{"compound": "Bi2Te2S(0001) [R-3m] with a La(111) [Fm-3m] overlayer", "method": "r2SCAN+rVV10", "shortest distance across [Å]": 3.00, "interface dipole [eV]": -1.24}